Computed values

Task: estimate the r2SCAN+rVV10 with HSE06 band edges result for the Mg(0001)–X2 oxyorthosilicate-type Y2SiO5(001) interface.
Answer: barrier height Φ_Bn 1.72 eV

Task: estimate the r2SCAN+rVV10 result for Pbca HfO2(011) on P-6m2 WN(0001) (remark: this method missed its lab check).
Answer: total (electronic + ionic) dielectric constant of the film's bulk phase along the interface normal 19.6 and bulk high-frequency dielectric constant of the film material along the film normal 4.79

Q: What does r2SCAN meta-GGA give for Ta3Fe on amorphous ZrO2 (remark: a learned potential made the glass)?
A: The vacuum work function of the electrode cleaved from the insulator is 4.017 eV and the unrelaxed interfacial separation energy per unit area is 3.557 J/m2.

Q: What does r2SCAN+rVV10 with HSE06 band edges give for MoSi2(001) [I4/mmm] deposited on InTaO4(010) [P2/c] (remark: this method failed a lab check: a barrier's change between two metals on one substrate)?
A: The barrier height Φ_Bn is 1.01 eV and the barrier height Φ_Bp is 4.35 eV.

Task: estimate the r2SCAN+rVV10 with HSE06 band edges result for Pm-3m LaPd3(100) on F-43m AlP(110) (remark: this method failed a lab check: a barrier's change between two metals on one substrate).
Answer: barrier height Φ_Bn 0.87 eV and barrier height Φ_Bp 1.40 eV

Task: estimate the r2SCAN+rVV10 result for the Cu(001)–wurtzite-type GaN(11−20) interface (remark: this method failed its lab check).
Answer: work of interfacial separation per unit area 1.87 J/m2, W_adh (upper limit 2 × metal surface energy) 1.87 J/m2 and angle of contact 94 deg

Task: estimate the a dielectric-dependent hybrid+SOC result for the junction between K0.5Ag0.5TaO3 and KTaO3 grown on K0.5Ag0.5TaO3(001).
Answer: barrier height for holes going from K0.5Ag0.5TaO3 to KTaO3 0.307 eV, computed bandgap of K0.5Ag0.5TaO3 3.584 eV and computed bandgap of KTaO3 3.808 eV

Q: What does r2SCAN meta-GGA give for the interface between a-Mg0.6Al0.4O1.2 and GaN (remark: a learned potential made the glass)?
A: The volumetric mass density of the gate dielectric is 2.823 g cm⁻³ and the relative permittivity of the insulating film at optical frequencies is 2.707.